| crystal | space group | case | experiment | functional | remark | result |
|---|---|---|---|---|---|---|
| B1 hafnium mononitride | - | under biaxial strain of +2.25% in the (001) plane | - | r²SCAN | - | lowest optical phonon frequency at Γ (imaginary shown as negative) 434.1 1/cm |
| MoW | Cmmm | - | - | GGA-PBE | - | lowest optical phonon frequency at Γ (imaginary shown as negative) 138.3 1/cm |
| h-boron nitride | - | +0.8% axial strain in the [11-20] direction | - | DFT-LDA | - | lowest optical phonon frequency at Γ (imaginary shown as negative) 52.25 1/cm |
| orthorhombic Ca3AsSb | #25 | biaxially strained by +2% in the (001) plane, cell otherwise fixed | - | GGA-PBE | - | lowest optical phonon frequency at Γ (imaginary shown as negative) 69.60 1/cm |
| cubic Sc3BSn | #221 | -2% axial strain in the [111] direction | - | DFT-LDA | - | lowest optical phonon frequency at Γ (imaginary shown as negative) 128.2 1/cm |
| defect chalcopyrite HgAl2Se4 | - | - | - | GGA-PBEsol | - | lowest optical phonon frequency at Γ (imaginary shown as negative) 50.03 1/cm; ε∞ (isotropic average) 7.470; static refractive index n(0) averaged over directions 2.733 |
| rhombohedral KBiO2 | #166 | under 5 GPa pressure | - | GGA-PBE | - | lowest optical phonon frequency at Γ (imaginary shown as negative) 28.67 1/cm |
| tetragonal Mn6IrPtN2 | #123 | - | - | PET-OMat-S (machine-learned potential) | - | lowest optical phonon frequency at Γ (imaginary shown as negative) 72.27 1/cm |
| LiNbO2 | P63/mmc | +1% biaxial strain in the (11-20) plane | - | GGA-PBEsol | - | lowest optical phonon frequency at Γ (imaginary shown as negative) 64.41 1/cm; ε∞ (isotropic average) 8.523; static refractive index n(0) averaged over directions 2.919 |
| rutile titania | - | biaxially strained by +1% in the (001) plane, cell otherwise fixed | unstrained TiO2 (rutile, P42/mnm): electronic permittivity 7, refractive index 2.7 (pigment), size of the birefringence 0.287 (visible) | r2SCAN+D3(BJ) | - | lowest optical phonon frequency at Γ (imaginary shown as negative) 29.85 1/cm; ε∞ (isotropic average) 6.983; static refractive index n(0) averaged over directions 2.643; signed birefringence (nε − nω) 0.250 |
| HfZrSn2Se8 | - | sheet, -2.4% uniaxial strain in its plane, at right angles to a shortest lattice vector | - | GGA-PBEsol | doubtful: the k-mesh, or the interpolation on it, may be too coarse | lowest optical phonon frequency at Γ (imaginary shown as negative) -92.31 1/cm |
| trigonal HgZnTe2 | #156 | - | - | GGA-PBEsol | - | lowest optical phonon frequency at Γ (imaginary shown as negative) 22.09 1/cm |
| Cd2C | Fm-3m | - | - | MACE-MPA-0 (machine-learned potential) | - | lowest optical phonon frequency at Γ (imaginary shown as negative) 103.2 1/cm |
| orthorhombic MgZnSn2O6 | #26 | - | - | SevenNet-l3i5+D3(BJ) (machine-learned potential) | - | lowest optical phonon frequency at Γ (imaginary shown as negative) -96.33 1/cm |
| Ag5CuGaSn | Pmm2 | - | - | PET-OMat-S (machine-learned potential) | - | lowest optical phonon frequency at Γ (imaginary shown as negative) 46.77 1/cm |
| Cd2AsBr | R3m | - | - | PBE+D3(BJ) | - | lowest optical phonon frequency at Γ (imaginary shown as negative) 28.42 1/cm |
| Ba3MgNb2O9 | P-3m1 | - | - | GGA-PBE | - | lowest optical phonon frequency at Γ (imaginary shown as negative) 90.03 1/cm |
| 1T-TiSe2 | P-3m1 | +3% biaxial strain in the (0001) plane, other dimensions held | - | PBE+D3(BJ) | - | lowest optical phonon frequency at Γ (imaginary shown as negative) 137.3 1/cm |
| monoclinic RuCo2NiSi8 | #10 | - | - | PET-OMat-S (machine-learned potential) | - | lowest optical phonon frequency at Γ (imaginary shown as negative) 90.06 1/cm |
| cubic Sr2TiPbO6 | #225 | - | - | MACE-MPA-0 (machine-learned potential) | - | lowest optical phonon frequency at Γ (imaginary shown as negative) -167.1 1/cm |
| Zr3Ta2Nb2N7 | R3m | - | - | PET-OMAD-S (machine-learned potential) | - | lowest optical phonon frequency at Γ (imaginary shown as negative) 68.84 1/cm |
| Al3InP4 | P-43m | on the lattice of InGa3P4 | - | GGA-PBEsol | - | lowest optical phonon frequency at Γ (imaginary shown as negative) 89.52 1/cm; ε∞ (isotropic average) 8.911; static refractive index n(0) averaged over directions 2.985; signed birefringence (nε − nω) 0.000 |
| rhombohedral B6N5Sb | #155 | - | - | GFN1-xTB (tight binding) | doubtful: it relaxed to a cell whose proportions differ from the given one's by over 8% | lowest optical phonon frequency at Γ (imaginary shown as negative) -211.9 1/cm |
| rhombohedral aluminium oxide | #160 | -2.4% axial strain in the [0001] direction | - | rigid-ion Morse (force field) | - | lowest optical phonon frequency at Γ (imaginary shown as negative) 221.5 1/cm |
| monoclinic NiPd | #12 | - | - | EAM (force field) | - | lowest optical phonon frequency at Γ (imaginary shown as negative) 85.79 1/cm |
| HfTa3C4 | Pm-3m | - | - | GGA-PBE | - | lowest optical phonon frequency at Γ (imaginary shown as negative) 147.6 1/cm |
| tetragonal Hf2PtNiGe2 | #115 | under biaxial strain of +2% in the (001) plane | - | PET-MAD-S 1.6 (machine-learned potential) | - | lowest optical phonon frequency at Γ (imaginary shown as negative) 92.61 1/cm |
| In2STe2 | - | nanosheet | - | GGA-PBE | - | lowest optical phonon frequency at Γ (imaginary shown as negative) -32.97 1/cm |
| rock-salt scandium mononitride | #225 | +1.5% strain along [001], no Poisson relaxation | - | optB88-vdW | - | lowest optical phonon frequency at Γ (imaginary shown as negative) 233.7 1/cm |
| γ-TiCu | - | under 2 GPa pressure | - | PET-OMAD-S (machine-learned potential) | - | lowest optical phonon frequency at Γ (imaginary shown as negative) 180.8 1/cm |
| trigonal GaAl2Sb2As | #156 | biaxially strained by +3% in the (10-10) plane, cell otherwise fixed | - | PET-OMAD-S (machine-learned potential) | - | lowest optical phonon frequency at Γ (imaginary shown as negative) 46.50 1/cm |
| GeZrO4 | P-4m2 | - | - | SevenNet-0 (machine-learned potential) | - | lowest optical phonon frequency at Γ (imaginary shown as negative) -140.0 1/cm |